Simulation summary

DFT (r2SCAN) predicts that the (11-20) surface of CaLa2ZrO6 in R-3 (8.9 Å film) has an ionization potential of 5.5 eV.
hybrid DFT (HSE06) gives MgHg2Zn2Te5 in R3m a cell length a of 4.506 Å, a c-axis lattice parameter of 55.35 Å, a mass per unit volume of 6.112 g/cm³, an average distance from each atom to its closest neighbor of 2.729 Å and a shortest interatomic distance d$_{min}$ of 2.661 Å.
r2SCAN+SOC predicts that the trigonal Sc1 Se2 Y1 (10$\bar{1}$0) surface in P$\bar{3}$m1, no. 164 (9.9 Å film) has a calculated E$_{gap}$ of 0.0 eV.
hybrid DFT (HSE06) gives orthorhombic Pb2 S1 Se2 Sn1 in Imm2, no. 44 a cell length a of 4.270 Å, a unit-cell parameter b of 6.051 Å, a c-axis lattice parameter of 12.93 Å, a mass per unit volume of 7.188 g/cm³, an average distance from each atom to its closest neighbor of 2.929 Å and a shortest interatomic distance d$_{min}$ of 2.900 Å.
DD-RSH-CAM predicts that monoclinic Mg1 Se4 Te1 Zn4 in Cm, no. 8 has a calculated largest energy gap near the Fermi level of 2.675 eV and a calculated HOMO-LUMO energy gap ΔE$_{HL}$ of 2.675 eV.
hybrid DFT (HSE06) predicts that the tetragonal Co1 Ir2 Ni1 (100) surface in I$\bar{4}$m2, no. 119 (3.6 Å film) has a highest spin moment of any atom of 2.190 Bohr magnetons.
DFT (r2SCAN) predicts that the (010) surface of BaCuSbSe3 in P21/m (6.2 Å film) has a conduction band minimum below the vacuum level of 3.4 eV.
DFT (r2SCAN) predicts that a neutral S vacancy (site 2 of 3) in FeMn2S4 in Cm (28-atom cell, from the pure elements) (remark: doubtful: it includes the strain energy of another functional's geometry) has a formation energy of 2.9 eV.
DFT (r2SCAN) gives Ru$_{\mathrm{Co}}$ in tetragonal Ba1 Co1 Ga6 in P4/mmm, no. 123 (1 in 4) a cell length a of 4.334 Å, a doped-site bond distance d$_{avg}$, averaged over the 8 nearest neighbours of 2.584 Å and a volumetric strain based on volume per atom of 1.290 %.
MACE-MPA-0+D3(BJ) (machine-learned potential) gives Bi$_{\mathrm{Se}}$ in tetragonal Hg1 Mg1 Se4 Zn2 in I$\bar{4}$2m, no. 121 (1 in 16) an energy of substitution of 2.3 eV.
hybrid DFT (HSE06) predicts that Pb$_{\mathrm{As}}$ (next to 2 Si) in monoclinic As4 Ba3 Si2 in C2/c, no. 15 (1 in 16) has an energy of substitution of 2.1 eV.
r2SCAN+D3(BJ) gives a 2D form of trigonal S1 Se5 Zr3 in P31m, no. 157 (1 layer) an ionization potential of 6.1 eV.
MACE-MPA-0 (machine-learned potential) predicts that the orthorhombic Ni1 Rh2 (001) surface in Pmmn, no. 59 (15.5 Å film) has a surface energy of 2.3 J m⁻².
SCAN predicts that Ir$_{\mathrm{Ru}}$ (site 2 of 3) in triclinic Ca2 O8 Ru3 in P1, no. 1 (1 in 6) (remark: doubtful) has a total spin moment per cell of 5.001 Bohr magnetons and a highest spin moment of any atom of 1.503 Bohr magnetons.
DFT-PBEsol gives the orthorhombic Ge3 La3 Pd1 (010) surface in Imm2, no. 44 (10.8 Å film) a surface energy of 1.3 J m⁻².
WC predicts that the cubic Bi2 Hg1 Sn1 (110) surface in Fm$\bar{3}$m, no. 225 (13.5 Å film) (remark: doubtful) has an electronic density of states near the Fermi level (within about 0.2 eV) of 0.443 states/eV per atom.
DFT-PBEsol gives the tetragonal Al5 Co1 Pd4 (110) surface in P4/mmm, no. 123 (8.5 Å film) a net spin moment of 0.0 Bohr magnetons per atom.
HISS predicts that monoclinic H2 Mn1 O7 P2 in C2/c, no. 15 has a calculated largest energy gap near the Fermi level of 6.801 eV, a calculated HOMO-LUMO energy gap ΔE$_{HL}$ of 6.801 eV and a highest spin moment of any atom of 4.428 Bohr magnetons.
DFT (r2SCAN) predicts that the rhombohedral Ga1 Mg3 (10$\bar{1}$1) surface in R$\bar{3}$m, no. 166 (10.4 Å film) has an average distance from each atom to its closest neighbor of 2.901 Å, a separation of the film's two opposite outermost atomic planes of 7.838 Å and a shortest interatomic distance d$_{min}$ of 2.833 Å.
r2SCAN+SOC gives rhombohedral Ag2 Au1 Ca4 in R$\bar{3}$m, no. 166 an electronic density of states near the Fermi level (within about 0.4 eV) of 0.638 states/eV per atom.
hybrid DFT (HSE06) gives the hexagonal As2 Ba3 Bi1 Na3 (10$\bar{1}$0) surface in P$\bar{6}$2m, no. 189 (7.1 Å film) an average distance from each atom to its closest neighbor of 3.067 Å, a separation of the film's two opposite outermost atomic planes of 6.069 Å and a shortest interatomic distance d$_{min}$ of 2.967 Å.
LDA (VWN) predicts that Co substituting for Mo in MoB in C2/c (1 in 14) has an electronic density of states near the Fermi level (within about 0.4 eV) of 0.471 states/eV per atom.
DFT (r2SCAN) predicts that a neutral Mg vacancy (site 5 of 5) in Mg14AgIn in P4/mmm (32-atom cell) has an electronic density of states near the Fermi level (within about 0.4 eV) of 0.410 states/eV per atom.
GFN1-xTB (tight binding) predicts that monoclinic Mo1 Nb1 Se6 W1 in Cm, no. 8 has a volume per atom of 18 Å3/atom.